Crystal; Symmetry; Case; Theory; Remark; ¹⁷O NQCC [MHz]; net spin within the atom's Voronoi cell [electrons]
anatase titanium dioxide; I4_1/amd; N_O-N_O associate, charge -1, spin 1/2, about C1 symmetry, nucleus: O with 3 Ti at 1.89 to 2.02 Å, 2.8 Å from the atom with the most spin; r²SCAN on HSE06 geometries; this charge is never the stable one; -0.76; 0.022
low quartz (silica); -; Cu_i-Ga_Si associate, charge +1, spin 1/2, about C1 symmetry, nucleus: O with 2 Si at 1.63 to 1.66 Å and 1 Cu at 2.37 Å, 2.37 Å from the atom with the most spin; r²SCAN on HSE06 geometries; -; -4.63; 0.024